DFT results

compound, symmetry, case, method, remark, result
a-In–Ga–Zn–O with cation ratio In:Ga:Zn = 3:1:2, -, "O atom (bonded to 1 In and 3 Zn; 3.35 Å from the defect) at an O vacancy (charge +2; the missing O was bonded to 3 In and 1 Zn; nearest metals Zn at 1.9 Å, In at 1.9 Å, In at 2.6 Å, In at 2.9 Å and In at 3.0 Å)", LAK on r2SCAN geometries, such values missed their lab check; a learned potential made the glass, quadrupole coupling C_Q of ¹⁷O 2.58 MHz
gas-phase dissociative ionization e⁻ + AlMe3(PMe3) → AlMe2(PMe3) + CH3⁺ + 2 e⁻, -, -, PBE0-D3(BJ)//ωB97X-D3(BJ), not checked against measurements, thermochemical threshold energy at 0 K 13.39 eV
CuS₂, "Pnnm, No. 58", -, PBEsol + Boltzmann transport, the same calculation in r2SCAN missed its lab check, phonon-limited resistivity at 295 K (along a) 15.3 μΩ cm; phonon-limited resistivity at 295 K (along b) 23.1 μΩ cm; phonon-limited resistivity at 295 K (along c) 21.4 μΩ cm; phonon-limited resistivity at 295 K (averaged over directions) 19.3 μΩ cm
YCu4In, F-43m, r2SCAN structure, HSE06, "its Fermi surface is small, so slight doping could change this greatly", product ρλ of resistivity and mean free path (constant mean free path) 641 ×10⁻¹⁶ Ω m²
gaseous GaCp, -, name: (cyclopentadienyl)gallium, ωB97M-V without VV10//ωB97X-D3(BJ), not checked against measurements, mean static electronic polarizability 12.9 Å³
MgNi3B2, P6422, r2SCAN structure, PBEsol, -, mean Fermi velocity 2.51 ×10⁵ m/s
a-InGaZnO₄ at a low density of 5.53 g/cm³, -, "O atom (bonded to 2 In and 1 Ga; 3.89 Å from the defect) at interstitial H (charge -1; as H on metal; nearest metals Zn at 1.6 Å, Zn at 2.0 Å, Zn at 2.6 Å, Ga at 3.1 Å and Ga at 3.2 Å)", LAK on r2SCAN geometries, such values missed their lab check; a learned potential made the glass; usually not the lowest form at this charge, quadrupole coupling C_Q of ¹⁷O 4.86 MHz
unsupported 6-cation-layer Hf₀.₅Zr₀.₅O₂ (100) slab cleaved from the antipolar Pbca phase, -, "indexed on a 10.0 × 5.2 × 5.1 Å cell, Hf and Zr in alternate planes, 1×2 cell, bare", r2SCAN+rVV10, not checked against measurements; the k-mesh can miss a band edge, "electron affinity (from the bulk band edge, mean of both faces) 3.36 eV"
"CO overlayer on C54 TiSi₂(131) (mixed Si/Ti termination, a < b < c)", -, 1.11 nm² cell, rev-vdW-DF2, -, work function (0.9 per nm²) 4.69 eV; mean Bader charge per adsorbate (0.9 per nm²) -1.08 e; work function (3.6 per nm²) 5.33 eV; mean Bader charge per adsorbate (3.6 per nm²) -1.00 e; work function (5.4 per nm²) 5.58 eV; mean Bader charge per adsorbate (5.4 per nm²) -0.35 e
AuAl, P21/m, "Au vacancy, the 2e Au site whose nearest neighbor is Al at 2.59 Å, cell with β = 92°", PBEsol + defect scattering theory, not checked against measurements, residual resistivity in the dilute limit (averaged over directions) 7.52 μΩ cm per at.%
"Si(100)-(2×1) slab fully F-capped at the dimers, one F per dimer atom", -, "etch step (*Si)2(*SiF)Si• + Cl2(g) → (*Si)2(*SiF)SiCl + Cl(g) (the dangling bond taking Cl from Cl2), 1.18 nm² cell", RPBE//r2SCAN+rVV10, not checked against measurements; without the halogen atom's spin-orbit coupling, adsorption energy before reaction (negative if bound) 0.10 eV
"OH-covered m-HfO₂(1̄11) (terminal hydroxyls: 2.3 nm⁻², bridging hydroxyls: 2.3 nm⁻²)", -, "reaction O-H* + MoO2Cl2 → O-MoO2Cl* + HCl, 1.31 nm² cell", optB88-vdW//r2SCAN+rVV10, r2SCAN+rVV10 missed its lab check on barriers; a lower path may exist, activation barrier (from the adsorbed state) 0.38 eV; transition-state energy (relative to the separated reactants) -1.68 eV
"aluminum and scandium co-doped monoclinic ZrO₂ (P21/c) on 6.25% and 6.25% of cation sites respectively, with 3.12% of O sites vacant for charge compensation", -, "stress-free, one quasi-random Zr28Al2Sc2O62 cell", HSE06 on r2SCAN+rVV10 geometries, not checked against measurements, calculated band gap (counting any defect levels) 5.08 eV
displacement of H₂O from [PtCl₅(H₂O)]⁻ by Cl⁻ to form [PtCl₆]²⁻ in water, -, -, PBE0-D3(BJ)/SMD//B3LYP-D4 with 12 explicit outer waters, the same calculation in ωB97M-V/SMD missed its lab check; the method's mean absolute error on like measurements is 2.2 log units, log10 of the binding constant at 25 °C -0.7
wurtzite AlN, P63mc, "P on N's site, charge +1, 1 unpaired electron, no free-carrier scattering, 1e20 defects/cm³, averaged over directions", HSE06 (partly with r2SCAN force constants) + T-matrix and Boltzmann transport, the same calculation in r2SCAN missed its lab check on dopants that give free carriers; the defect's scattering is probably a little low; leaves out scattering by the defect's spin or reorientation, reduction of the lattice thermal conductivity at 300 K 63 %; added thermal resistivity at 300 K 5.0 m K/kW
gas-phase DI channel e⁻ + LuF₂ → 2e⁻ + LuF⁺ + F, -, -, r2SCAN-D4//ωB97X-D3(BJ), not checked against measurements, thermochemical threshold energy at 0 K 13.08 eV
F interstitial in amorphous Ga-Zn-O (Ga:Zn = 1:5), -, "charge -1, as a fluoride ion, with F bonded to Ga at 1.99 Å, Zn at 2.13 Å, Zn at 2.19 Å", r²SCAN, a learned potential made the glass, "highest harmonic wavenumber of the defect's atoms, with the host held 382 cm-1; Bader charge of that F -0.81 e"
amorphous SiO2 of low density, -, "one triplet O2 molecule, at one cell's bottleneck, in a ring of 9 Si and 9 O atoms, centred 2.63 Å from the nearest atom of the undisturbed glass, closest contact O to O 2.74 Å, at the transition state", r2SCAN+rVV10, the glass is a bond-switching model; the search can miss sites where the gas takes an electron or reacts, harmonic wavenumber of the guest with the glass held still (highest mode) 1640 cm-1; harmonic wavenumber of the guest with the glass held still (2nd highest mode) 180 cm-1; harmonic wavenumber of the guest with the glass held still (3rd highest mode) 140 cm-1; harmonic wavenumber of the guest with the glass held still (4th highest mode) 50 cm-1
wurtzite GaN, "P6₃mc, No. 186", "Ta-for-Ga substitution, charge +2", PBEsol, "from a small supercell, whose images affect the defect strongly", on-site force constant of Ta (softest direction) 35.0 eV/Å²; on-site force constant of Ta (intermediate direction) 39.2 eV/Å²; on-site force constant of Ta (stiffest direction) 39.2 eV/Å²
interfacial S in the Cu(111)/N-TiN(111) coincidence interface (N-terminated TiN), -, "one solute atom per 0.66 nm², matched at 4:3 surface cells, rotated by 30°, TiN strained by -2.4% and -2.4%", r²SCAN, "not checked against measurements; an idealized interface, with no sites tried inside the TiN", free-surface segregation energy from a substitutional site in bulk Cu (negative if bound) (solute on the TiN fracture surface) -0.47 eV
4H-SiC, -, "Fe-for-C substitution, on the 2a site with 4 Si neighbours at a mean 1.89 Å", r²SCAN, -, "distance from the Fe atom to its nearest neighbour, C (charge +3) 2.03 Å; displacement of the Fe atom from the lattice site (charge +3) 1.54 Å; distance from the Fe atom to its nearest neighbour, Si (charge +2) 2.15 Å; displacement of the Fe atom from the lattice site (charge +2) 1.02 Å; distance from the Fe atom to its nearest neighbour, Si (charge +1) 2.09 Å; displacement of the Fe atom from the lattice site (charge +1) 1.12 Å"
zincblende InAs, "F4̄3m, No. 216", "Se-for-As substitution, charge +1, no free-carrier scattering", PBEsol (partly with r2SCAN force constants) + T-matrix and Boltzmann transport, the same calculation in r2SCAN missed its lab check on dopants that give free carriers; the defect's scattering is probably a little low; the host's gap nearly or wholly closes in this functional, threshold defect concentration (lowering the lattice thermal conductivity at 300 K by 10%) 7.2e+19 cm⁻³
clean GaP(110) surface, -, "reaction Al (adatom) + Ga (top layer) → Al (top layer) + Ga (adatom) (an adatom's exchange into the top layer), 1.25 nm² cell", r2SCAN+rVV10, -, zero-point correction to the reaction energy 0.00 eV
Ga₂O₃ (amorphous), -, "O atom (bonded to 3 Ga; 3.80 Å from the defect) at an O vacancy (charge 0; the missing O was bonded to 3 Ga; nearest metals Ga at 1.4 Å, Ga at 1.5 Å, Ga at 2.3 Å, Ga at 3.2 Å and Ga at 3.6 Å)", r²SCAN, not checked against measurements; a learned potential made the glass; with the core hole its sign may differ, initial-state O 1s binding-energy shift (relative to its element's mean in the defect-free film) 0.27 eV; initial-state O 1s binding-energy shift (relative to the same atom without the defect) 0.04 eV
the gas-phase dissociative ionization e⁻ + WO2(OH)2 → WO(OH)2 + O⁺ + 2 e⁻, -, -, PBE0-D3(BJ)//ωB97X-D3(BJ), not checked against measurements, thermochemical threshold energy at 0 K 20.84 eV
a-In–Ga–Zn–O with cation ratio In:Ga:Zn = 2:1:1, -, "O atom (bonded to 1 In, 1 Ga and 2 Zn at 1.90 to 2.28 Å), defect-free, quenched sample 5", LAK on r2SCAN geometries, such values missed their lab check; a learned potential made the glass, quadrupole coupling C_Q of ¹⁷O -1.91 MHz
gas-phase dissociation Rh(C5Me5)(C2H4) → Rh(C2H4) + C5Me5, -, -, ωB97M-V//ωB97X-D3(BJ), not checked against measurements, bond dissociation energy at 0 K 3.14 eV
"tetragonal P42/nmc phase of ZrO₂ with La (12.5% of cation sites) and Ge (6.25% of cation sites), charge-balanced by vacancies on 3.12% of the O sublattice", -, "stress-free, one quasi-random Zr26La4Ge2O62 cell", r2SCAN+rVV10, "this method missed its lab check; the polar phase is strongly distorted; a more distorted form of the stress-free polar phase is lower; the tetragonal cell is distorted, and is tetragonal only on average", energy relative to the polar Pca21 phase -60.5 meV per formula unit
beta-Si3N4, P63/m, "Os on Si's site, net spin 0 μB at charge 0 and 1 μB at charge -1", DD-r2SCAN, such values missed their lab check, vertical emission energy if radiative (electron capture at charge 0) 2.18 eV; vertical photoionization energy (electron release from charge -1) 3.89 eV; vertical emission energy if radiative (hole capture at charge -1) 3.07 eV; vertical photoionization energy (hole release from charge 0) 4.78 eV
"dissociative (e,2e) reaction of gas-phase CrF yielding Cr⁺ and atomic F", -, -, PBE0-D3(BJ)//ωB97X-D3(BJ), not checked against measurements, thermochemical threshold energy at 0 K 11.82 eV
CH₂C(C)CH(ads) → CH₂CC(ads) + CH(ads) on RuAl(100) with Al termination, -, -, harmonic transition-state theory on rev-vdW-DF2, this method missed its lab check on barriers, "log10 of the forward rate constant in s⁻¹ (200 °C) 1.2; log10 of the forward rate constant in s⁻¹ (300 °C) 3.5; log10 of the forward rate constant in s⁻¹ (400 °C) 5.1; log10 of the backward rate constant in s⁻¹ (300 °C, per site at unit coverages) 3.8"
amorphous ternary oxide containing indium and gallium in a mole ratio of 3 to 1, -, "O atom (bonded to 3 In and 1 Ga; 3.50 Å from the defect) at an O vacancy holding one H (charge +1; as H on metal; the missing O was bonded to 1 In and 2 Ga; nearest metals Ga at 2.1 Å, In at 2.3 Å, Ga at 2.7 Å, Ga at 3.3 Å and In at 3.5 Å)", HSE06 on r2SCAN geometries, such values missed their lab check; a learned potential made the glass, quadrupole coupling C_Q of ¹⁷O -2.61 MHz